C11H9BrN4S in Pc, No. 7; r2SCAN+rVV10; field gradient Vzz (S) -25.8 ×10²¹ V/m²; field gradient's asymmetry (S) 0.65; quadrupole coupling size (S) 43.2 MHz; highest NQR line (S) 23.1 MHz; field gradient Vzz (Br) 72.5 ×10²¹ V/m²; field gradient's asymmetry (Br) 0.09
La2Cu2Al3 in C2/m; r2SCAN meta-GGA; field gradient Vzz (La) 21.9 ×10²¹ V/m²; field gradient's asymmetry (La) 0.45; quadrupole coupling size (La) 109 MHz; highest NQR line (La) 22.9 MHz; field gradient Vzz (Cu) 1.55 ×10²¹ V/m²; field gradient's asymmetry (Cu) 0.19